First-principles data

1. I in place of one Si atom 4.6 Å below the Si-terminated NiSi2(111) surface: r2SCAN+rVV10 on rescaled rev-vdW-DF2 geometries (remark: the same calculation in rev-vdW-DF2 missed its lab check on pure metals) formation energy of substitutional I on the Si site relative to HI(g) − 1/2 H2(g) and Si(s) 4.75 eV
2. amorphous mixed oxide of indium, gallium and zinc in the atomic proportions 2:2:1, In atom (bonded to 6 O; 3.43 Å from the defect) at interstitial H (charge +1; as a hydroxyl; nearest metals In at 2.6 Å, Ga at 2.6 Å, In at 2.7 Å, Ga at 2.7 Å and Ga at 3.0 Å): r2SCAN meta-GGA (remark: not checked against measurements; a learned potential made the glass; without the cell's charged background, about 0.2 eV higher per unit of positive charge; with the core hole its sign may differ) initial-state contribution to the In 1s binding energy shift from the average over In atoms in the defect-free film 0.29 eV, initial-state chemical shift of the In 1s XPS binding energy from the same atom's defect-free value 0.19 eV
3. amorphous Si3N4 with 4.3 NH2 and 4.3 NH per nm², reaction N-H* + Ti(NMe2)4 → N-Ti(NMe2)3* + HNMe2 (Ti(NMe2)4 = tetrakis(dimethylamido)titanium) at a full inhibitor layer of acetic acid (bound by AcOH + NH2* → C2H3O2* + NH3; 4.3 per nm²), less one molecule per cell,, 1.16 nm² cell, gas at 10 Pa: transition-state theory on optB88-vdW//r2SCAN+rVV10 (remark: not checked against measurements; from a constrained structure, not a true saddle; its edge-sharing tetrahedra may be unusually reactive; one patch of a glass that a learned potential made; the slab has a lower form; with estimated vibrations) activation energy for reaction out of the adsorbed state from the Arrhenius equation at 250 °C 0.84 eV, log k (base 10, k in s⁻¹) for the surface reaction from the adsorbed state at 250 °C 2.7, log10 of the rate constant of the reverse reaction in s⁻¹ at 250 °C 10.9, log10 of the probability of reaction per gas-surface collision at 250 °C -6.8
4. amorphous In-Zn oxide (In:Zn = 1:1), In atom (bonded to 5 O; 3.70 Å from the defect) at interstitial H (charge -1; as H on metal; nearest metals Zn at 1.7 Å, Zn at 1.8 Å, In at 2.8 Å, Zn at 2.9 Å and Zn at 3.1 Å): HSE06 on r2SCAN geometries (remark: such values missed their lab check, which had only other elements; a learned potential made the glass; usually not the lowest form at this charge) ¹¹⁵In quadrupole coupling C_Q (eQV_zz/h) -132 MHz
5. electron-impact ion-pair formation from gas-phase OsS3 giving OsS2⁺ and S⁻: r2SCAN-D4//ωB97X-D3(BJ) (remark: not checked against measurements) minimum energy thermochemically required for the reaction at 0 K 11.54 eV
6. B2 ruthenium aluminide, Ta-on-Ru substitution: RPBE (remark: not checked against measurements) elastic dipole P, with P_ij = P δ_ij (positive for expansion of the host) 8.9 eV
7. O vacancy with added F near the interface of amorphous HfO2 on monolayer MoS2, at a depth of 1.1 Å in amorphous HfO2 from interface 1: HISS (remark: one site in one model; the defect moves or rebonds away from this site; a lower structure may be missing; not checked against measurements) passivation reaction energy (negative if exothermic) exchanging atoms with F2 molecules (Fermi level at mid-gap of monolayer MoS2) -3.50 eV, passivation reaction energy (negative if exothermic) from HF, releasing 1/2 H2 (Fermi level at mid-gap of monolayer MoS2) -0.46 eV
8. gas-phase reaction Si(NHtBu)(OMe)3 → Si(OMe)3 + NHtBu: ωB97M(2)//PBE0-D3(BJ) (remark: not checked against measurements) bond dissociation enthalpy (BDE) at 298 K 464.7 kJ mol⁻¹
9. beta-silicon carbide, H at an interstitial site, 3C polytype, charge -1, Td symmetry, local vibrational mode: the only one, 3-fold degenerate: RPBE at r2SCAN's lattice harmonic wavenumber 1412 cm⁻¹
10. initially bare rutile TiO2(110), after replacing 1.7 O per nm² by 2 F each, 1.15 nm² cell: r2SCAN+rVV10 (remark: a rebuilt layer, which a real surface needn't reach; from a provisional projection; sensitive to the slab's thickness) ⟨ICOHP⟩ of intact Ti–O back bonds, before modification, surface Ti sites taking up 1 added F -4.03 eV, final-state average ICOHP of the unbroken back bonds to O of surface Ti atoms having 1 added F neighbors -4.20 eV
11. 2×1 Si(001) surface (clean except at the reaction site), band of the Ge-Cl stretch of Cl bonded to Ge (one mode per cell) at the reacting site before the step Cl* + H* → HCl(g) (at the two atoms of one dimer (Ge-Cl and Ge-H)), cell area 2.4 nm²: rev-vdW-DF2 mean internuclear distance r of the bonds taking part in the stretch 2.210 Å
12. reaction GaH(OH)⁺(g) → Ga(OH)(g) + H⁺(g): ωB97M-V//ωB97X-D3(BJ) (remark: not checked against measurements) dissociation energy (T = 0 K) 7.20 eV